monoclinic C$_4$H$_4$N$_4$O$_2$ (P2$_1$/c, no. 14) | r²SCAN+rVV10 | mean C Bader volume 7.8 Å^3 | mean H Bader volume 4.0 Å^3 | mean O Bader volume 16.9 Å^3 | mean N Bader volume 13.1 Å^3
tetragonal CdMgK$_2$Sb$_2$ (P$\bar{4}$m2, no. 115) | r²SCAN+rVV10 | mean K Bader volume 23.8 Å^3 | mean Mg Bader volume 7.8 Å^3 | mean Cd Bader volume 24.6 Å^3 | mean Sb Bader volume 53.9 Å^3
YMg5Rh2 (Immm) | r2SCAN | mean Y Bader volume 18.2 Å^3 | mean Mg Bader volume 9.2 Å^3 | mean Rh Bader volume 49.4 Å^3
monoclinic ZnNi$_2$P$_2$ (C2/m, no. 12) | r2SCAN | mean Ni Bader volume 11.1 Å^3 | mean Zn Bader volume 12.6 Å^3 | mean P Bader volume 15.0 Å^3
monoclinic SnCa$_2$GeSe$_4$ (P2/m, no. 10) | r²SCAN+rVV10 | mean Ca Bader volume 13.9 Å^3 | mean Sn Bader volume 22.6 Å^3 | mean Ge Bader volume 19.3 Å^3 | mean Se Bader volume 33.7 Å^3
RbCrP2Se7 (C2) | r²SCAN+rVV10 | mean Rb Bader volume 29.7 Å^3 | mean Cr Bader volume 10.8 Å^3 | mean P Bader volume 15.0 Å^3 | mean Se Bader volume 33.0 Å^3
hexagonal GaTi$_4$C$_2$Se (P$\bar{6}$m2, no. 187) | r2SCAN | mean Ti Bader volume 9.4 Å^3 | mean Ga Bader volume 23.0 Å^3 | mean C Bader volume 13.7 Å^3 | mean Se Bader volume 20.5 Å^3
triclinic C$_{20}$H$_{34}$N$_2$NiO$_4$P$_2$S$_4$ (P$\bar{1}$, no. 2) | r²SCAN+rVV10 | mean S Bader volume 30.8 Å^3
Ni5Al2Ge (I4/mmm) | r2SCAN | mean Ni Bader volume 13.5 Å^3 | mean Al Bader volume 5.3 Å^3 | mean Ge Bader volume 13.1 Å^3
tetragonal Zn$_2$AgZr$_2$ (P4/mbm, no. 127) | r2SCAN | mean Zr Bader volume 16.3 Å^3 | mean Ag Bader volume 23.1 Å^3 | mean Zn Bader volume 18.0 Å^3
tetragonal Sn$_4$FeMg (I4/mcm, no. 140) | r2SCAN | mean Mg Bader volume 6.5 Å^3 | mean Fe Bader volume 16.3 Å^3 | mean Sn Bader volume 27.5 Å^3
tetragonal CuZrSiP (P4/nmm, no. 129) | r2SCAN | mean Zr Bader volume 13.3 Å^3 | mean Cu Bader volume 11.2 Å^3 | mean Si Bader volume 17.8 Å^3 | mean P Bader volume 18.5 Å^3